Calculated properties

At the r²SCAN level, Pb substituting for In (site 3 of 6) in In6AlAs4Sb3 (Cm) (1 in 18) (remark: doubtful) shows a substitution energy E$_{sub}$ of 1.12 eV.
According to HSE06+D3(BJ), a neutral In-on-Ga antisite defect (site 2 of 4) in Ga4 In4 Se1 Te7 (Pm, no. 6) (32-atom cell) has a calculated widest DOS gap near the Fermi level E$_F$ of 0.972 eV and a calculated highest occupied to lowest unoccupied eigenvalue gap of 0.972 eV.